RuCo4Ni (space group Amm2), (010) surface, 5.0 Å film; DFT (r2SCAN); electronic density of states near the Fermi level (within about 0.2 eV): 0.834 states/eV per atom; spin polarization around the Fermi energy: -55.93 %; largest atomic spin magnetic moment: 2.170 Bohr magnetons
LaFeCoB2 (space group I-4m2), (100) surface, 5.4 Å film; DFT (r2SCAN); electronic density of states near the Fermi level (within about 0.2 eV): 0.671 states/eV per atom